Computed values

DFT (PBEsol) predicts that Au1 La1 Pt1 Zn1 (space group R3m) (fixed MgLaPtAu cell) has an average DOS within approximately ±0.2 eV of the Fermi level of 0.451 states/eV per atom, a Fermi-surface average of vF of 5.934 10⁵ m/s, an intraband plasma frequency ωp (isotropic average) of 4.753 eV, a basal-plane Drude plasma energy ħω_p of 5.261 eV, a c-axis Drude plasma frequency of 3.525 eV and a ρ × λ (directional average) of 15.64 10⁻¹⁶ Ω m².

DFT (PBEsol) gives Ag4 O4 Pb1 Sr1 (space group C2) an ε(0) of 12.1.

DFT (PBEsol) gives As1 Li1 Sr1 (space group P4/nmm) a C13 of 28.47 GPa, a C33 of 56.87 GPa, a C44 of 32.18 GPa, a ν_VRH of 0.210, a polycrystalline P-wave velocity of 4.502 km s⁻¹ and a transverse elastic wave velocity in the polycrystal of 2.727 km s⁻¹.

r2SCAN meta-GGA predicts that C3 Si2 Ti1 (space group P3m1) (-1% strain applied along the [0001] axis) has an average volume per atom of 11.2 Å³ per atom.

PET-MAD-S 1.6 (machine-learned potential) predicts that Ba1 Cu1 O2 Se1 Sr1 (space group I4/mmm) has a min. optical phonon freq. at Γ (imag. as negative) of 84.44 1/cm.

PET-MAD-S 1.6 (machine-learned potential) gives Cd6 Se1 Te5 (space group Pmm2) an average volume per atom of 34.1 Å³ per atom.

r2SCAN meta-GGA predicts that Al1 Ta1 (space group Cmmm) has a ρ of 10.43 g/cc, a mean NN distance of 2.821 Å, an a of 3.844 Å, a b of 4.129 Å, a c of 4.173 Å and a mean bond length between the Ta site and its 12 nearest neighbours of 2.864 Å.

r2SCAN meta-GGA gives Ba1 F6 Pb2 (space group Immm) a formation enthalpy of -3.10 eV atom⁻¹.